DFT results

- pristine TiN(100) against an amorphous SiO$_{2}$ surface carrying 4.1 OH groups per nm², initial uptake of (1-ethyl-1,4-cyclohexadiene)(ethylbenzene)ruthenium after the inhibitor acetylacetone (enol) (100 Pa; a layer with a one-molecule gap in each cell wherever it stays), P$_{prec}$ = 10 Pa: transition-state theory on optB88-vdW//r²SCAN+rVV10 (no better than guessing on published processes) (remark: r2SCAN+rVV10 missed its lab check on sticking probabilities; first steps on ideal surfaces, not a film's selectivity; one patch of a glass that a learned potential made; the reference surface relaxed to a lower form; the slab has a lower form; this approach missed its lab check on selectivity; uptake on SiO2 is rough; uptake on TiN(100) is rough) log10 of the uptake rate on TiN(100) over that on SiO2 (150 °C) -21.4